With r2SCAN meta-GGA, we obtain for HfPd2Cu (P4/mmm) (remark: without LO-TO splitting) a top optical phonon of 196 cm-1.

With DFT (PBEsol), we obtain for AgBSe2 (Cc) (remark: without LO-TO splitting) a top optical phonon of 796 cm-1.

With r2SCAN meta-GGA, we obtain for Li2CdSnBr6 (R3) (biaxially strained by +0.75% in the (10-10) plane) (remark: without LO-TO splitting) a top optical phonon of 225 cm-1.

With r2SCAN meta-GGA, we obtain for CrMn2Ni (P4/mmm) (remark: doubtful; without LO-TO splitting) a top optical phonon of 254 cm-1.